When In_Ni substitutional defect in amorphous Ni50Zr50 (averaged over sites) is calculated with r2SCAN meta-GGA (remark: a learned potential made the glass), the QB(In) is -1.16 e, the VB(In) is 24.8 Å^3, the magnetic moment of In is 0 Bohr magnetons and the d_min(In–X), X = any neighbouring atom is 2.64 Å.

We ran r2SCAN on r2SCAN+rVV10 geometries on a surface In atom (bonded to 5 O, and to N of the adsorbate; 1.6 Å below the adsorbate-free surface's top heavy atom) beside reacted Hf(NMe2)4 (turned into C8H25HfN4 (with H from the slab, on In and O)) on surface-hydroxylated bixbyite-structured In2O3(111) bearing 3.4 bridge-bonded OH per nm² (surface concentration Γ = 0.56 nm⁻²) (remark: other products may be lower) and found that its ground-state Bader charge of In is 1.88 e and its In Bader charge (core-hole state, incl. hole charge) is 2.27 e.

When brittle cleavage along a (001) sheet of In solutes occupying Si lattice sites in MoSi2 (molybdenum disilicide) (space group I4/mmm, no. 139) (C11b-type structure, In coverage 2.44 nm⁻² (1 per 4 in-plane primitive cells), neutral supercell, cut across a 1.33 Å interplanar gap, both faces Si-terminated, In on the post-cleavage relaxed surface) is calculated with r2SCAN meta-GGA, the net Bader charge of indium is 0.28 e, the nearest In–Mo separation is 3.224 Å and the height of indium relative to the outermost substrate atom is 1.03 Å.

We ran r2SCAN meta-GGA on a substitutional In impurity at the N site (In_N) in TaN (tantalum nitride) (space group P-6m2, no. 187) and found that its net Bader charge of indium is -0.66 e, its local magnetic moment on In is 0 Bohr magnetons, its Ω_rel is 20.6 Å^3, its nearest In–Ta separation is 2.43 Å and its nearest In–N separation is 2.97 Å.